First-principles data

## initially bare wurtzite ZnO(10-10), after adsorbing 8.9 HF per nm², 1.34 nm² cell
r²SCAN+rVV10 results
remark: a rebuilt layer, which a real surface needn't reach; from a provisional projection
avg. ICOHP (O–Zn back bonds, intact), before modification, surface O binding 1 added H: -1.87 eV
⟨ICOHP⟩ of intact O–Zn backbonds, after modification, surface O with 1 added H: -2.16 eV